Simulation summary

the aqueous cleavage of the Si-N bond of SiH(OH)2-NHSiH3 (a cluster model of silicon nitride) by F⁻, 3 further explicit waters, etchant at 1 mol/L, associative path | r2SCAN-D4/SMD//B3LYP-D4 (remark: this method missed its lab check; in ωB97M-V/SMD it lies below a neighboring minimum, so is no barrier from that side) | free energy of the third transition state (Si-N bond breaking with hydrogen transfer) with respect to the isolated reactants at 25 °C 36.4 kJ/mol
the aqueous cleavage of the Si-Si bond of Si(GeH3)2(OH)-SiH3 (a cluster model of SiGe) by HF2⁻, 3 further explicit waters, etchant at 1 mol/L, associative path | ωB97M-V/C-PCM//B3LYP-D4 (remark: this method missed its lab check; the vibrations don't confirm a saddle) | free energy of the H-transfer transition state TS3 relative to the isolated reactants at 25 °C 68.2 kJ/mol
Si(OH)2F–OSiH3 + H2O (aqueous Si–O cleavage assisted by H2SO4, SiO2 cluster model), associative route in 1 M pre-associated etchant with 3 extra explicit solvent waters | ωB97M-V/C-PCM//B3LYP-D4 (remark: this method missed its lab check; in ωB97M-V/SMD it lies below a neighboring minimum, so is no barrier from that side) | free energy of the H-transfer transition state TS3 relative to the isolated reactants at 25 °C 63.1 kJ/mol
aqueous cleavage of the Si-N bond of SiH3-NHSiH3 (a cluster model of hydrogen-rich nitride or polysilazane) by F⁻, 1 M etchant, 3 more waters treated explicitly, associative channel | ωB97M-V/C-PCM//B3LYP-D4 (remark: this method missed its lab check; no saddle was found, so a constrained structure stands in for it) | G(TS3, Si-N breaking) − ΣG(isolated reactants) at 25 °C 77.0 kJ/mol
the aqueous cleavage of the Si-O bond of Si(OH)3-OSn(OH)3 (a cluster model of a silicate of Sn) by H3PO4, 3 further explicit waters, etchant at 1 mol/L, associative path | LC-ωPBE-D3(BJ)/SMD//B3LYP-D4 (remark: this method missed its lab check; in ωB97M-V/SMD it lies below a neighboring minimum, so is no barrier from that side; includes the metal's uptake of water; the metal may hold too few waters; forms with a further bridge, which can be much lower, were left out) | free energy of the H-transfer transition state TS3 relative to the isolated reactants at 25 °C 3.6 kJ/mol | Gibbs free energy of the fourth transition state (H transfer) relative to the separated reactants at 25 °C 4.2 kJ/mol | Gibbs free energy of the fifth transition state (Si–O bond cleavage) relative to the separated reactants at 25 °C 5.0 kJ/mol
aqueous Si(OSiH3)(OH)2-OH + HF reaction (Si–O cleavage, SiO2 cluster model), 1 M etchant, 3 more waters treated explicitly, associative channel | DLPNO-CCSD(T)/CBS//B3LYP-D4 plus ωB97M-V/SMD solvation (remark: this method missed its lab check) | G(TS3, Si-O breaking) − ΣG(isolated reactants) at 25 °C 30.1 kJ/mol | ΔG(separated reactants → product complex) at 25 °C -5.2 kJ/mol
Si–O bond cleavage in Si(OH)3-OSiH3 (SiO2 cluster model) by HF with HCl in aqueous solution, associative route in 1 M pre-associated etchant with 3 extra explicit solvent waters | LC-ωPBE-D3(BJ)/SMD//B3LYP-D4 (remark: this method missed its lab check; in ωB97M-V/SMD it lies below a neighboring minimum, so is no barrier from that side) | G(TS3, Si-O breaking) − ΣG(isolated reactants) at 25 °C 39.4 kJ/mol
Si-N bond breaking in silicon nitride (modeled by the cluster Si(NH2)3-N(SiH3)2) by an aqueous etchant of HF plus HCl, associative route in 1 M pre-associated etchant with 3 extra explicit solvent waters | LC-ωPBE-D3(BJ)/SMD//B3LYP-D4 (remark: this method missed its lab check; in ωB97M-V/SMD it lies below a neighboring minimum, so is no barrier from that side) | free energy of the H-transfer transition state TS3 relative to the isolated reactants at 25 °C -84.1 kJ/mol
Si–O bond cleavage in Si(OSiH3)2F-OSiH3 (SiO2 cluster model) by HF with HCl in aqueous solution, associative route in 1 M pre-associated etchant with 3 extra explicit solvent waters | PBE0-D3(BJ)/SMD//B3LYP-D4 (remark: this method missed its lab check; in ωB97M-V/SMD it lies below a neighboring minimum, so is no barrier from that side) | G(TS3, Si-O breaking) − ΣG(isolated reactants) at 25 °C 53.6 kJ/mol
aqueous Ga(OH)2(H2O)-PH2 + HF reaction (Ga–P cleavage, GaP cluster model), with 4 extra explicit water molecules and 1 M etchant, route where the new group first attaches to the metal | ωB97M-V/C-PCM//B3LYP-D4 (remark: this method missed its lab check; in ωB97M-V/SMD it lies below a neighboring minimum, so is no barrier from that side; includes the metal's uptake of water; the metal may hold too few waters) | G(TS3, Ga-P breaking) − ΣG(isolated reactants) at 25 °C -32.6 kJ/mol
the aqueous cleavage of the Si-N bond of Si(NHSiH3)3-NH2 (a cluster model of silicon nitride) by water (helped by ethylenediamine), 3 further explicit waters, etchant at 1 mol/L, associative path | ωB97M-V/C-PCM//B3LYP-D4 (remark: this method missed its lab check; in ωB97M-V/SMD it lies below a neighboring minimum, so is no barrier from that side) | G(TS3, Si-N breaking) − ΣG(isolated reactants) at 25 °C 21.0 kJ/mol
Ge-O bond breaking by H2O2(aq), without O-O scission, in GeO2 modeled as a Ge(OH)3-OGeH3 cluster, 1 M etchant, 3 more waters treated explicitly, associative channel | r2SCAN-D4/SMD//B3LYP-D4 (remark: this method missed its lab check; in ωB97M-V/SMD it lies below a neighboring minimum, so is no barrier from that side) | free energy of the H-transfer transition state TS3 relative to the isolated reactants at 25 °C 32.9 kJ/mol
Si–N scission reaction between F⁻ and a water-solvated silicon nitride cluster (Si(OH)3-NH2), 1 further explicit water, etchant at 1 mol/L, associative path | r2SCAN-D4/SMD//B3LYP-D4 (remark: this method missed its lab check; in ωB97M-V/SMD it lies below a neighboring minimum, so is no barrier from that side; with so few waters the separated reactants lie too high, so the etchant seems too reactive) | free energy of the H-transfer transition state TS3 relative to the isolated reactants at 25 °C -9.6 kJ/mol
Si–O bond-breaking reaction of water with SiF3-OSiH3 (a cluster mimicking SiO2) promoted by F⁻(aq), 1 M etchant, 3 more waters treated explicitly, associative channel | ωB97M-V/SMD//B3LYP-D4 (remark: this method missed its lab check; in ωB97M-V/SMD it lies below a neighboring minimum, so is no barrier from that side) | Gibbs free energy change at 25 °C from the separated reactants to the third transition state (2 H transfers) -0.4 kJ/mol | free energy ΔG of the fifth activated complex (3 hydrogen transfers) relative to the separate reactants at 25 °C 21.9 kJ/mol
aqueous GaCl2(H2O)-PH2 + HCl reaction (Ga–P cleavage, GaP cluster model), extra explicit H2O: 3, etchant: 1 mol/L, preassociated, pathway: metal binds incoming ligand first | LC-ωPBE-D3(BJ)/SMD//B3LYP-D4 (remark: this method missed its lab check; in ωB97M-V/SMD it lies below a neighboring minimum, so is no barrier from that side; includes the metal's uptake of water; the metal may hold too few waters) | G(TS3, Ga-P breaking) − ΣG(isolated reactants) at 25 °C -25.0 kJ/mol
reaction of the silicon oxynitride model cluster Si(NHSiH3)(OSiH3)(OH)-NHSiH3 with HF and H3O⁺ in water to break the Si–N bond, associative route in 1 M pre-associated etchant with 3 extra explicit solvent waters | LC-ωPBE-D3(BJ)/SMD//B3LYP-D4 (remark: this method missed its lab check; no saddle was found, so a constrained structure stands in for it) | G(TS3, Si-N breaking) − ΣG(isolated reactants) at 25 °C -1.4 kJ/mol
Si-Si bond cleavage in Si(SiH3)2(OH)-SiH3 (a cluster model of silicon) by HF2⁻ in aqueous solution, 1 M etchant, 2 more waters treated explicitly, associative channel | DLPNO-CCSD(T)/CBS//B3LYP-D4 plus ωB97M-V/SMD solvation (remark: this method missed its lab check; in ωB97M-V/SMD it lies below a neighboring minimum, so is no barrier from that side) | free energy of the H-transfer transition state TS3 relative to the isolated reactants at 25 °C 69.3 kJ/mol
Si–N bond cleavage by aqueous OH⁻ in the silicon nitride cluster model Si(NH2)2F-NHSiH3, 1 M etchant, 4 more waters treated explicitly, associative channel | ωB97M-V/SMD//B3LYP-D4 (remark: this method missed its lab check; in ωB97M-V/SMD it lies below a neighboring minimum, so is no barrier from that side) | free energy of the third transition state (Si-N bond breaking with hydrogen transfer) with respect to the isolated reactants at 25 °C 15.7 kJ/mol
hydrolytic cleavage of the silicon–carbon bond of the low-k organosilicate model compound Si(OSiH3)2(OH)-CH3 by H3O⁺ in aqueous acid, dissociative route in 1 M etchant with 3 extra explicit solvent waters | ωB97M-V/C-PCM//B3LYP-D4 (remark: this method missed its lab check; no saddle was found, so a constrained structure stands in for it; in ωB97M-V/SMD it lies below a neighboring minimum, so is no barrier from that side; probably too high, as the hydronium must stay beside the bond) | Gibbs energy of the third transition state relative to the separated reactants (Si-O forms, Si-C breaks and H transfer, 25 °C) 177.5 kJ/mol
wet-etch step in which aqueous HF2⁻ with NH4⁺ cleaves the Ge-Ge bond of GeH2(GeH3)-GeH3 (cluster model of Ge), adduct-free direct pathway, 1 M etchant as a preformed complex, 3 added explicit waters | LC-ωPBE-D3(BJ)/SMD//B3LYP-D4 (remark: this method missed its lab check; in ωB97M-V/SMD it lies below a neighboring minimum, so is no barrier from that side) | free energy of the H-transfer transition state TS3 relative to the isolated reactants at 25 °C 162.2 kJ/mol
the aqueous cleavage of the Si-N bond of Si(NH2)(OH)2-N(SiH3)2 (a cluster model of silicon nitride) by HF2⁻, 3 further explicit waters, etchant at 1 mol/L, associative path | PBE0-D3(BJ)/SMD//B3LYP-D4 (remark: this method missed its lab check; in ωB97M-V/SMD it lies below a neighboring minimum, so is no barrier from that side) | free energy of the H-transfer transition state TS3 relative to the isolated reactants at 25 °C 35.8 kJ/mol
oxidation of the Ge–Si bond in the SiGe cluster model Ge(OH)2F-SiH3 by H2O2 in aqueous solution, stepwise oxidative pathway, 1 M etchant, 3 added explicit waters | ωB97M-V/C-PCM//B3LYP-D4 (remark: this method missed its lab check; in ωB97M-V/SMD it lies below a neighboring minimum, so is no barrier from that side) | free energy of the H-transfer transition state TS3 relative to the isolated reactants at 25 °C -29.7 kJ/mol
aqueous-phase scission of the silicon–germanium bond in Si(GeH3)3-GeH3 (a molecular model for SiGe) by the HF2⁻ ion, 1 M etchant, 3 more waters treated explicitly, associative channel | r2SCAN-D4/SMD//B3LYP-D4 (remark: this method missed its lab check; in ωB97M-V/SMD it lies below a neighboring minimum, so is no barrier from that side) | free energy of the H-transfer transition state TS3 relative to the isolated reactants at 25 °C 92.6 kJ/mol
aqueous GeCl(OH)2-OGeH3 + H3PO4 reaction (Ge–O cleavage, GeO2 cluster model), 1 M etchant, 3 more waters treated explicitly, associative channel | r2SCAN-D4/SMD//B3LYP-D4 (remark: this method missed its lab check; in ωB97M-V/SMD it lies below a neighboring minimum, so is no barrier from that side) | G(TS3, Ge-O breaking) − ΣG(isolated reactants) at 25 °C 22.1 kJ/mol